First-principles data

Compound  Symmetry  Case  Theory  Remark  Result
monoclinic Ca6SeTe5  C2/m  (010) surface plane, slab thickness = 19.8 Å  vdW-DF3-opt2  -  ionization potential (IP) 4.63 eV
tetragonal CaCu6As2 (calcium copper arsenide)  P4/mmm  neutral Cu_As center, pure-element reservoirs, 36-atom supercell  r2SCAN  -  defect formation energy 0.96 eV
trigonal Co-In compound Co2In3  P-3m1  neutral In_i center, 30 atoms per supercell  HSE06  -  DOS within ~0.4 eV of EF 0.234 states/eV per atom; spin polarization near EF 0.16 %; highest spin moment of any atom 1.687 Bohr magnetons
BaH2O7Br2  C2/c  neutral O interstitial, 24-atom cell, from the pure elements  PBEsol  -  defect formation energy 0.92 eV
fluorite calcium fluoride  -  W_Ca center, 1 in every 8 substituted  r2SCAN+D3(BJ)-ATM  -  substitutional energy 11.02 eV
trigonal In3PAs2  P-3m1  neutral V_P center, 24 atoms per supercell  HISS  -  DOS within ~0.4 eV of EF 0.275 states/eV per atom
rhombohedral antimony  R-3m  Zr_Sb center, 1 in every 54 substituted  r2SCAN  -  unit-cell parameter a 4.346 Å; lattice constant c 11.45 Å; avg. dopant–NN distance (6 neighbors) 2.994 Å; ΔV_atom/V_atom -0.959 %
Pd5Ag  Cmmm  (010) surface, 17.6 Å film  PBEsol  -  vacuum work function 5.27 eV
rocksalt magnesium selenide  -  Ga_Mg center, 1 in every 16 substituted  PBEsol  -  substitutional energy 2.24 eV
FrInO2  I-42d  (110) surface, 15.7 Å film  PET-MAD-S 1.6 (machine-learned potential)  -  surface energy 0.75 J m-2
tetragonal Rb2HgO2 (rubidium mercury oxide)  I4/mmm  (110) surface plane, slab thickness = 8.7 Å  r2SCAN+D4  -  surface energy 0.24 J m-2
orthorhombic Cu-Zn-Al compound Cu3ZnAl2  Imma  (001) surface plane, slab thickness = 6.3 Å  PET-OMAD-S (machine-learned potential)  -  surface energy 1.00 J m-2
CsRbY2Se4  P-6m2  neutral Rb-on-Cs antisite, 32-atom cell  PBEsol  -  theoretical widest DOS gap near the Fermi level EF 1.772 eV; theoretical HOMO-LUMO energy gap ΔEHL 1.772 eV
rhombohedral potassium trifluorostannate(II)  R-3  (10-11) surface plane, slab thickness = 16.0 Å  PBEsol  -  electron affinity 1.41 eV
monoclinic CsKCdPbO4  P2/m  -  r2SCAN  -  heat of formation -1.30 eV/atom
tetragonal Ti-Cu compound Ti5Cu3  P4/mmm  neutral V_Ti center (site 3 of 3), Cu-rich limit, 32-atom supercell  LDA  doubtful: it includes the strain energy of another functional's geometry  defect formation energy 3.13 eV
cubic Ca-Y-Au-Sn compound CaYAuSn  F-43m  -  r2SCAN  -  DOS within ~0.4 eV of EF 0.359 states/eV per atom
tetragonal Ag6InSb (silver indium antimonide)  P4/mmm  neutral V_Sb center, 32 atoms per supercell  PBEsol  -  DOS within ~0.4 eV of EF 0.275 states/eV per atom
tetragonal Ca4Pd2N (calcium palladium nitride)  I4/mmm  (100) surface plane, slab thickness = 4.7 Å  rev-vdW-DF2  -  DOS within ~0.2 eV of EF 0.446 states/eV per atom
tetragonal BFN  P4/mmm  neutral Fe_Nb center, 40 atoms per supercell  PBEsol+DMFT  not the ground state  max. long-lived d moment (PM state) 4.688 Bohr magnetons; maximum equal-time d-shell moment 4.718 Bohr magnetons
cubic Sr-Ca-Pt-Au compound SrCaPtAu  F-43m  -  PBEsol  -  C44 23.52 GPa; νH 0.330; longitudinal sound velocity vl (polycrystalline) 3.140 km s⁻¹; transverse sound velocity vt of the polycrystalline aggregate 1.581 km s⁻¹; Debye temperature derived from elastic moduli 184.8 K
rhombohedral ordered ScHf0.75Zr0.25N2  R-3m  neutral V_Sc center (site 2 of 2), 32 atoms per supercell  HSE06  -  DOS within ~0.4 eV of EF 0.157 states/eV per atom
monoclinic Zr-Ni-Al compound Zr3Ni8Al  Cm  neutral V_Zr center (next to 3 Al, 12 Ni and 1 Zr), pure-element reservoirs, 36-atom supercell  HSE06  doubtful: it includes the strain energy of another functional's geometry  defect formation energy 1.58 eV
TiCo3  I4/mmm  (100) surface, 3.6 Å film  PBEsol  -  surface energy 2.64 J m-2
Si3Te4  C2/m  -  SevenNet-l3i5 (machine-learned potential)  -  heat of formation 0.17 eV/atom
tetragonal ordered Ge0.25Si0.75  I-42d  (110) surface plane, H-passivated thin film, t = 3.9 Å  HSEsol+SOC  -  ionization potential (IP) 5.47 eV
CaO4Cl2  -  neutral V_Ca center in a sheet, 28 atoms per supercell  HSE06  -  vacuum work function 5.15 eV
W5CrN6  P3m1  neutral W-on-Cr antisite, 48-atom cell, from the pure elements  r2SCAN  -  defect formation energy 1.86 eV
tetragonal Ba-Ir-Pt-Ga compound BaIrPtGa2  P4/nmm  neutral Ga_Ir center, 30 atoms per supercell  MVS  -  DOS within ~0.4 eV of EF 0.444 states/eV per atom
cubic Ir-Zn compound Ir7Zn  Fm-3m  neutral Ir_Zn center, Ir-rich limit, 32-atom supercell  PBEsol  doubtful  defect formation energy 0.16 eV
tetragonal BaPbCa2Te4 (barium lead calcium telluride)  P4/mmm  -  PBEsol  -  excess enthalpy over a mechanical mixture of P4/mmm BaCaTe2 and P4/mmm PbCaTe2 18.66 meV per atom
IrCu2Al3  P4/mmm  neutral Ir-on-Cu antisite, 24-atom cell, from the pure elements  HSE06  doubtful: it includes the strain energy of another functional's geometry  defect formation energy -2.39 eV